Calculations on Rb<sub>4</sub>HCl<sub>3</sub> in P4/mmm (-1% biaxial strain in the (100) plane) with PBEsol (remark: without LO-TO splitting) yield a highest-frequency Γ mode without LO–TO splitting of 558 cm-1.
With PET-OMat-S (machine-learned potential), we obtain for PtNi<sub>5</sub> in Pmmm (-3% uniaxial strain along [001]) a mean atomic volume of 11.6 Å^3/atom.
Calculations on CoPdNi in P3m1 (-3% biaxial strain in the (11-20) plane) with PBEsol yield an ε<sub>zz</sub> (z normal to the (11-20) plane) of 3.016 %.
With PBE, we obtain for CdZn3 in Pmm2 a unit-cell edge length a of 2.992 Å, a b of 4.342 Å, a cell length c of 5.312 Å, a mass density of 7.424 g/cm³, an average nearest-neighbour interatomic distance of 2.755 Å and a minimum first-shell distance around Zn of 2.721 Å.
Calculations on SrFe<sub>2</sub>HfO<sub>6</sub> in R3 with r2SCANh yield a theoretical bandgap of 3.04 eV.
With PET-OMat-S (machine-learned potential), we obtain for RbPbI<sub>3</sub> in Pm-3m (at 2 GPa) a mean atomic volume of 46.7 Å^3/atom.
With MACE-MPA-0 (machine-learned potential), we obtain for CdZnO2 in Pmn21 a mean atomic volume of 14.4 Å^3/atom.
With r2SCAN, we obtain for AlPb<sub>2</sub>TaO<sub>6</sub> in Fm-3m (on the lattice of ScPb2TaO6) an average electron effective mass of 0.30 mₑ.
Calculations on In<sub>4</sub>AlP<sub>5</sub> in R3m with vdW-DF-cx yield a directionally averaged hole effective mass (harmonic mean) of 0.192 mₑ.
Calculations on TaWCo<sub>6</sub> in P4/mmm with PBEsol yield a D(E) averaged from about 0.2 eV below to about 0.2 eV above E<sub>F</sub> of 0.947 states/eV per atom.
With PBE, we obtain for BaSrIrO<sub>4</sub> in I4mm a unit-cell edge length a of 4.003 Å, a cell length c of 13.16 Å, a mass density of 7.577 g/cm³, an average nearest-neighbour interatomic distance of 2.193 Å, a minimum first-shell distance around Ba of 2.567 Å and a longest Ba–X distance (X = first-shell neighbor) of 2.897 Å.
With r2SCAN, we obtain for NbSiC<sub>2</sub> in P3m1 (on the lattice of TiSiC2) a D(E) averaged from about 0.2 eV below to about 0.2 eV above E<sub>F</sub> of 0.168 states/eV per atom.
With r2SCAN, we obtain for CoNi7Ge4Si4 in Pm (-1% biaxial strain in the (010) plane) a longest Si–X distance (X = first-shell neighbor) of 2.735 Å and an ε<sub>zz</sub> (z normal to the (010) plane) of 1.270 %.
Calculations on hcp Cu in P63/mmc with r2SCAN yield a D(E) averaged from about 0.2 eV below to about 0.2 eV above E<sub>F</sub> of 0.311 states/eV per atom, a mean magnitude of the group velocity on the Fermi surface of 10.01 10⁵ m/s and an energy relative to fcc of 8.73 meV/atom.
Calculations on CoAs in P6<sub>3</sub>mc with r2SCAN yield a D(E) averaged from about 0.2 eV below to about 0.2 eV above E<sub>F</sub> of 0.712 states/eV per atom, a mean magnitude of the group velocity on the Fermi surface of 3.039 10⁵ m/s, a spin polarisation in the vicinity of the Fermi level of -35.18 % and a highest spin moment of any atom of 1.039 Bohr magnetons.
Calculations on InGa<sub>2</sub>AlSe<sub>6</sub> in R3 with PBE yield a mass density of 5.433 g/cm³, an average nearest-neighbour interatomic distance of 2.577 Å, a unit-cell edge length a of 6.669 Å, a cell length c of 17.97 Å and an average of the 4 shortest interatomic distances from the Se site of 2.671 Å.